First-principles data

At the r2SCAN level, the (100) surface of HoGaO3 (space group Pnma) shows a surface energy γ of 1.50 J m-2.

At the r2SCAN level, Zn3BeSe4 (space group I-42m) shows a net spin moment of 0.00 μ_B/atom.

At the Boltzmann equation in PET-MAD, on a structure that the potential relaxed and DFT didn't level, RbLuO2 (space group R-3m) (temperature: 300) shows a MLIP-BTE fraction of phonon thermal conductivity arising from intermode tunneling at 300 K of 1.55 %, a proportion of heat-carrying phonon scattering due to 4-phonon interactions at 300 K (Peierls-Boltzmann equation, machine-learning force field) of 13.4 %, a mean free path above which phonons carry half of the heat at 300 K (Boltzmann transport, machine-learned potential) of 23.1 nm, a κL along a at 300 K (MLIP, BTE) of 11.15 W m⁻¹ K⁻¹, a κph,b (300 K, MLIP + BTE) of 11.15 W m⁻¹ K⁻¹ and a κph ∥ c (300 K, BTE, ML potential) of 5.65 W m⁻¹ K⁻¹.

At the r²SCAN+rVV10 level, Sb4TeSe5 (space group P21) shows a net spin moment of 0.00 μ_B/atom.

According to a fit to the RPA's screening (on r²SCAN's bands), Cs2Te2S (space group Pnma) has an inverse screening length μ of 1.13 Å⁻¹.

At the r2SCAN level, NaCaTiTaO6 (space group P2_1) shows a cell volume per atom of 11.5 A^3/atom.

According to r2SCAN, ScGa(BO3)2 (space group R-3) has a net spin moment of 0.00 μ_B/atom.

According to r2SCAN, La2NiTe6 (space group Amm2) has a shear modulus of elasticity of 25 GPa and a Young's modulus of elasticity of 65 GPa.

Experimentally, BiOI (P4/nmm) has a smallest direct gap of 1.94 eV (298 K, optical absorption). At the HSE06 level, matlockite-type bismuth oxide iodide shows a calculated direct band gap of 2.64 eV.

According to HSE06, Mg5SiAs2 (space group R-3m) has a calculated band gap Eg of 1.06 eV.

At the MPB, on r²SCAN with the gap of HSE06 level, RuB4 (space group P42/nmc) shows a minimum pitch between two waveguides at 1550 nm of 938 nm.

According to r²SCAN+U, MnTi2O5 (space group Cmcm) has a largest local moment of 4.07 μ_B, a magnetisation μ0M of 0.00 T and an E(lowest non-FM order) − E(FM) of -12 meV per magnetic atom.

According to r2SCAN, MgZnSi2N4 (space group P2_1) has a cell volume per atom of 10.4 A^3/atom.

According to r2SCAN, ZrBe2 (space group P6/mmm) has a formation enthalpy of -0.19 eV/atom.

According to r²SCAN, for the best-conducting or the mean polarisation, TiW4 (space group R-3m) (remark: above a zero of ε1 at 2.05 eV that is too damped to count) has a lowest plasmon energy ħω_p (highest-conductivity or averaged polarization) of 15.88 eV.

According to r2SCAN, the (10-13) facet of ScTaN2 (space group P6_3/mmc) has a surface energy γ of 2.62 J m-2.